First-principles data

With MACE-MPA-0 (machine-learned potential), we obtain for Sc2MoC2 (C2/c) (remark: without LO-TO splitting) a highest phonon wavenumber at q = 0 (without LO–TO splitting) of 642 cm^-1.
With DFT (PBEsol), we obtain for LaAuO2 (R-3m) (at 8 GPa) a frequency of the lowest Γ-point optical mode (negative values denote imaginary frequencies) of 82.72 cm^-1, an ε∞ (isotropic average) of 5.511, a polarization-averaged long-wavelength refractive index of 2.348 and a refractive index difference ne − no of -0.083.
Calculations on TlGaCl2F4 (C2/m) with r²SCAN+D3(BJ)-ATM yield a formation energy of -1.97 eV per atom.
Calculations on RbKZnSn (P21/m) (+2.4% biaxial strain in the (001) plane) with HSE06 hybrid DFT yield a largest Rb–ligand distance in the first coordination shell of 4.622 Å and an ε⊥ (normal to the (001) plane) of -2.688 %.
Calculations on Sr2PbO4-type cadmium orthostannate (+1.2% biaxial strain in the (100) plane) with HSE06 hybrid DFT yield a frequency of the lowest Γ-point optical mode (negative values denote imaginary frequencies) of 72.86 cm^-1.
With DFT (PBEsol), we obtain for TiPtHg (P4/nmm) (+3.6% shear strain between [100] and [001]) a frequency of the lowest Γ-point optical mode (negative values denote imaginary frequencies) of 46.28 cm^-1.
With DFT (PBEsol), we obtain for La6Te4SO (C2/m) (at 8 GPa) a volume of 25.6 Å^3/atom.
With r²SCANh, we obtain for AgZn2InO4 (I-42m) (-3% uniaxial strain along [110]) a calculated min. direct gap of 0.861 eV, an elastic strain energy of 3.147 meV per atom and a uniaxial stress σ (positive in tension) of -2.470 GPa.
With DFT (PBEsol), we obtain for Lu2SiS (R-3m) a volume of 20.5 Å^3/atom.
Calculations on Ge4SnC3 (P3m1) with DFT-LDA yield a volume of 15.0 Å^3/atom.
Calculations on PdTeSe (Pmn21) with r²SCAN+SOC yield a volume of 23.3 Å^3/atom.
Calculations on BaSr5SSe3Te2 (Cm) (-2.4% uniaxial strain along [100], other dimensions held) with HSE06 hybrid DFT yield a calculated min. direct gap of 2.696 eV, an elastic strain energy of 5.570 meV per atom and a uniaxial stress σ (positive in tension) of -2.338 GPa.
Calculations on Mg2HgZn3S6 (P3m1) with HSE06 hybrid DFT yield a calculated band gap of 2.10 eV.
Calculations on Ca2Ag (I4/mcm) with PET-OMat-S (machine-learned potential) yield an elastic stiffness constant C44 of 11.77 GPa, a Voigt-Reuss-Hill Poisson ratio ν_VRH of 0.302, a polycrystalline P-wave velocity of 3.736 km/s, a vt (polycrystal) of 1.992 km/s and a Debye temperature from elastic constants of 210.0 K.
Calculations on SrCaNBr (P-3m1) with SG4 yield a Debye temperature from elastic constants of 330.2 K.
With DFT (PBEsol), we obtain for CdSn4S5 (I4) (remark: without LO-TO splitting) a highest phonon wavenumber at q = 0 (without LO–TO splitting) of 215 cm^-1.
Calculations on CuPd2In3 (P4/mmm) with SG4 yield a volume of 16.9 Å^3/atom.
With BEEF-vdW, we obtain for Nb10SnPb (C2/m) (-1.5% uniaxial strain along [100]) a density of states within about 0.4 eV of the Fermi energy of 0.873 states/eV per atom, an elastic strain energy of 1.895 meV per atom and a uniaxial stress σ (positive in tension) of -2.038 GPa.
With HLE17, we obtain for KNa2AsO4 (I-42m) a calculated min. direct gap of 5.044 eV.
With r²SCAN+rVV10+SOC, we obtain for CuGa4AlTe8 (P-42m) a harmonic mean of the directional hole effective masses of 0.193 m₀.
Calculations on La4O (Pm-3m) (-2.4% biaxial strain in the (110) plane, other dimensions held) with PET-OMat-S (machine-learned potential) (remark: without LO-TO splitting) yield a highest phonon wavenumber at q = 0 (without LO–TO splitting) of 295 cm^-1.
Calculations on GaAl3As2Sb2 (P-4m2) with SCAN+rVV10 yield a me* of 0.11 m₀.
Calculations on CsCl-type cobalt aluminide with HSE06 hybrid DFT yield a density of states within about 0.4 eV of the Fermi energy of 0.233 states/eV per atom.
With DFT (PBEsol), we obtain for Ag2LuGaSe2Te2 (C2) a harmonic mean of the directional hole effective masses of 0.588 m₀.
With HSE12s, we obtain for CoNiSn4 (R-3m) an elastic stiffness constant C33 of 121.8 GPa, an elastic stiffness constant C44 of 47.15 GPa, a Voigt-Reuss-Hill Poisson ratio ν_VRH of 0.336, a polycrystalline P-wave velocity of 4.213 km/s, a vt (polycrystal) of 2.094 km/s and a Debye temperature from elastic constants of 261.0 K.
Calculations on ordered GeSe0.5S0.5 (Pmc21) with SCAN (remark: doubtful: it includes the strain energy of another functional's geometry) yield a GeSe–GeS mixing energy (Pnma endmembers as reference) of 6.973 meV per atom.
Calculations on V3Nb3Pt2 (R32) with r2SCAN meta-GGA (remark: doubtful: the average over energy may be far from the value at the Fermi level itself, and can even change the other way) yield a density of states within about 0.2 eV of the Fermi energy of 1.397 states/eV per atom.
With HISS, we obtain for ordered Sc2Se1.5S0.5Te (C2) (remark: without LO-TO splitting) a highest phonon wavenumber at q = 0 (without LO–TO splitting) of 305 cm^-1.
Calculations on LiAgAl2Se3Te (P1) with DFT (PBEsol) yield a me* of 0.19 m₀.
With MVS, we obtain for ScAlPAs (Cm) a me* of 1.86 m₀.
Calculations on CuSn3O4 (Amm2) (on the lattice of CdSn3O4) with r2SCAN meta-GGA yield a density of states within about 0.2 eV of the Fermi energy of 0.252 states/eV per atom.
With r2SCAN meta-GGA, we obtain for Ti2RhPtGa2 (P-6m2) a density of states within about 0.2 eV of the Fermi energy of 0.574 states/eV per atom, an intraband plasma frequency ωp (isotropic average) of 5.078 eV, a Drude ħω_p (ab-plane component) of 3.885 eV, a c-axis unscreened plasma energy of 6.868 eV, a (ρλ)_avg over directions of 9.795 10⁻¹⁶ Ω m² and a resistivity–mean free path product in the basal plane of 17.00 10⁻¹⁶ Ω m².